crystal; space group; case; theory; remark; HSE06 migration energy for vacancy-mediated F diffusion along the most favorable pathway [eV]
K2FeF5; C2/m; ion: F, by: vacancy, directions: 1; a search for hops corrected in HSE06 (with a learned potential, which alone relaxed some or all structures); -; 0.11
NiMnF6; R-3, no. 148; -; HSE06 (on a learned potential's structures, which DFT didn't relax again where its forces were small, with any size correction from that potential's own relaxations, and in HSE06's lattice); -; 1.184
In3CrF6; R-3, no. 148; -; a search for hops corrected in HSE06 (with a learned potential, which alone relaxed some or all structures); here with no correction for the supercell's size; 0.845
CrOF3; P41, no. 76; -; a search for hops corrected in HSE06 (with a learned potential, which alone relaxed some or all structures); -; 0.475